Simulation summary

compound & symmetry & system & method & ground-state Bader charge of O [e] & O Bader charge variation ΔQ with respect to the perfect lattice [e] \\
\hline
monoclinic HfO2 & P21/c & La on Hf's site next to W on Hf's site, charge +1, atom: O with 1 W at 1.86 Å, 1 Hf at 2.23 Å and 1 La at 2.48 Å, 1.9 Å from the defect & r²SCAN & -1.13 & 0.16 \\